DFT results

compound; symmetry; theory; remark; energy relative to the composition-weighted average of HfSSe and HfSTe in their C2/m forms [meV/atom]
Hf4S4Te3Se; P1; SevenNet-l3i5 (machine-learned potential); doubtful: it includes the strain energy of another functional's geometry; 2.188